Simulation summary

HSE gives a Se-for-Bi substitution in AgBi2IrO8 (space group P2/m, #10) (1 in 4) a N(E) within ~0.4 eV of E_F of 0.369 states/eV per atom.
MS-PBEl gives GaSi2Y2 (space group P4/mbm, #127) a N(E) within ~0.4 eV of E_F of 0.355 states/eV per atom.
TPSS predicts that PtNiAl3 (space group P3m1) has a N(E) within ~0.4 eV of E_F of 0.237 states/eV per atom.
SG4 gives Al4B15CMo4 (space group Cm, #8) a N(E) within ~0.4 eV of E_F of 0.289 states/eV per atom.
HSE predicts that Hg substituting for Au (site 2 of 3) in Au5Cu6Zn (space group Immm) (1 in 15) has a N(E) within ~0.4 eV of E_F of 0.235 states/eV per atom.
r²SCAN gives a Ge-for-Sn substitution (4-fold site) in BaIr2Sn2 (space group Cmme, #67) (1 in 12) a N(E) within ~0.4 eV of E_F of 0.549 states/eV per atom.
GGA-PBEsol predicts that a neutral Hf vacancy in CoF6Hf (space group Fm-3m, #225) (32-atom cell) has a N(E) within ~0.4 eV of E_F of 0.331 states/eV per atom, a spin polarization near the Fermi level of -24.84 %, a net magnetic moment of the simulation cell (spin only) of 14.76 μB and a largest local magnetic moment (spin contribution) of 2.853 μB.
optPBE-vdW predicts that Y3Ir (space group Pnma) has a N(E) within ~0.4 eV of E_F of 1.039 states/eV per atom.
r2SCAN+SOC gives Mn5Si3-type Zr5Si3 (space group P63/mcm) a N(E) within ~0.4 eV of E_F of 0.483 states/eV per atom.
HSE predicts that a neutral N vacancy (next to 3 Nb and 3 Ti) in TiNbWN3 (space group P3m1) (24-atom cell) has a N(E) within ~0.4 eV of E_F of 0.209 states/eV per atom.
r²SCAN predicts that Sb substituting for Se (next to 1 Ta and 2 W) in a sheet of TaWS2Se2 (1 in 12) has a N(E) within ~0.4 eV of E_F of 0.390 states/eV per atom.
AM05 gives Pb substituting for Ag in Ag3Te (space group Pm-3m) (1 in 24) a N(E) within ~0.4 eV of E_F of 0.222 states/eV per atom.
GGA-PBEsol gives a neutral Ag vacancy in AgBaO2 (space group P4/mmm, #123) (32-atom cell) a N(E) within ~0.4 eV of E_F of 0.518 states/eV per atom.
GGA-PBEsol gives Zn substituting for In in Ni2AuIn2 (space group P4/mbm) (1 in 12) a N(E) within ~0.4 eV of E_F of 0.531 states/eV per atom.
AM05 predicts that Au2BaLaZn2 (space group P-3m1, #164) has a N(E) within ~0.4 eV of E_F of 0.707 states/eV per atom.
OFR2 gives CuInSc (space group P31m, #157) a N(E) within ~0.4 eV of E_F of 0.466 states/eV per atom.
optB88-vdW predicts that Hf4Se10Ta (space group P-3m1, #164) has a N(E) within ~0.4 eV of E_F of 0.207 states/eV per atom.
HSEsol predicts that Ba3YSb2O9 (space group P-3m1) has a N(E) within ~0.4 eV of E_F of 0.071 states/eV per atom.
GGA-PBEsol gives Ti3Zn (space group Pm-3m, #221) a N(E) within ~0.4 eV of E_F of 1.173 states/eV per atom.
SG4 gives Co4Ge4Nb3 (space group Immm, #71) a N(E) within ~0.4 eV of E_F of 0.704 states/eV per atom.
r2SCAN+D3(BJ) predicts that neutral antisite Ta on the W sublattice (site 1 of 2) in S5Se3Ta2W2 (space group P3m1, #156) (36-atom cell) has a N(E) within ~0.4 eV of E_F of 0.418 states/eV per atom.
HSE03 predicts that a neutral S-on-Ge antisite in Sc6Ge2PS3 (space group C2/m) (36-atom cell) has a N(E) within ~0.4 eV of E_F of 0.252 states/eV per atom.
GGA-PBEsol predicts that a neutral Cr vacancy in Al6CrTi (space group P4/mmm, #123) (32-atom cell) has a N(E) within ~0.4 eV of E_F of 0.420 states/eV per atom, a spin polarization near the Fermi level of 7.22 %, a net magnetic moment of the simulation cell (spin only) of 2.995 μB and a largest local magnetic moment (spin contribution) of 1.817 μB.
HSE predicts that an Al-for-Si substitution in Rh2Si (space group Pnma, #62) (1 in 8) has a N(E) within ~0.4 eV of E_F of 0.464 states/eV per atom.
SCAN+rVV10 predicts that neutral antisite Au on the Ga sublattice (5-fold site) in AuBa2Ga3Ge4 (space group P-4m2, #115) (40-atom cell) has a N(E) within ~0.4 eV of E_F of 0.320 states/eV per atom.
r²SCAN predicts that a P-for-Ge substitution (site 4 of 4) in Ge7Sn5 (space group P2, #3) (1 in 14) has a N(E) within ~0.4 eV of E_F of 0.157 states/eV per atom.
LDA predicts that CaC12 (space group P6/mmm) has a N(E) within ~0.4 eV of E_F of 0.187 states/eV per atom.
LDA gives CoSb2Ti6 (space group P-62m, #189) a N(E) within ~0.4 eV of E_F of 1.050 states/eV per atom.
GGA-PBEsol gives Ca3IrSn3 (space group P-1, #2) a N(E) within ~0.4 eV of E_F of 0.452 states/eV per atom.
r2SCAN+SOC gives neutral antisite In on the Bi sublattice in Bi2CuIn2 (space group C2/c, #15) (30-atom cell) a N(E) within ~0.4 eV of E_F of 0.387 states/eV per atom.
r²SCAN predicts that a neutral Al vacancy (13-fold site) in Al5Ni2Ti (space group I4/mmm, #139) (32-atom cell) has a N(E) within ~0.4 eV of E_F of 0.406 states/eV per atom.
HSEsol gives a Cu-for-Au substitution in AuCNb2 (space group R-3m, #166) (1 in 7) a N(E) within ~0.4 eV of E_F of 0.407 states/eV per atom.